Calculated properties

| formula | space group | system | functional | remark | result |
|---|---|---|---|---|---|
| BiSbSe2Te | R3m | sheet, 3 layers | hybrid DFT (HSE06) | doubtful: the run may have ended in a false, metastable or unconverged electronic or spin state | VBM depth below vacuum 5.5 eV |
| Zn3Cd2Se4Te | Imm2, no. 44 | (100) face, 4.2 Å thick layer | LAK | doubtful: it includes the strain energy of another functional's geometry | surface energy σ 0.3 J/m² |
| ordered Ga0.75Al0.25P | Amm2, no. 38 | - | DFT-LDA | - | computed energy band gap 1.4 eV |
| LiCu3O2 | R-3m | neutral Li vacancy, 24-atom cell, from the pure elements | MACE-MPA-0+D3(BJ) (machine-learned potential) | - | E_form 2.5 eV |
| titanium niobium oxide (TiNbO4) | I-4m2, no. 119 | - | DFT (r2SCAN) | - | magnetization M 0.1 μB per atom |
| Cd4BeSe2Te3 | Cm, no. 8 | (010) face, 4.3 Å thick layer | HSE06@PBE | - | computed lowest direct bandgap 2.858 eV |
| Ga3InSe2S2 | P3m1, no. 156 | Se-site P (site 2 of 2), sublattice concentration 1/8 | PBE+D3(BJ) | - | cell length a 3.764 Å; lattice parameter c 15.58 Å; ⟨dNN⟩ (dopant site, 3-fold coordination) 2.318 Å; per-atom volume change ΔV/V0 -1.261 % |
| beta-InSe | - | In-site Zn, sublattice concentration 1/16 | r²SCAN+rVV10 | - | substitution energy E_sub 0.8 eV |
| rutile GeO2 | P42/mnm, no. 136 | (100) face, 11.0 Å thick layer | TPSS | - | VBM depth below vacuum 8.5 eV |
| SnSi3 | R3m | (11-20) surface, 6.1 Å film, hydrogen-capped | DFT (PBEsol) | - | EA 3.4 eV |
| SnSi2 | P-3m1 | (11-20) surface, 6.2 Å film, hydrogen-capped | DFT (PBE) | - | EA 3.4 eV |
| intermetallic FeNiCu | P3m1, no. 156 | Fe-site Mn, sublattice concentration 1/9 | DFT (PBEsol) | - | cell length a 2.481 Å; lattice parameter c 6.156 Å; ⟨dNN⟩ (dopant site, 12-fold coordination) 2.495 Å; per-atom volume change ΔV/V0 0.001 % |